Simulation summary

We ran r2SCAN on KBa7Ir4Ta4O24 (space group P-43m) and found that its formation energy from the elements is -2.6 eV atom⁻¹.
When Ti3Zn2Se2S6 (space group P43212, no. 96) is calculated with r²SCAN+rVV10, the formation energy from the elements is -1.2 eV atom⁻¹.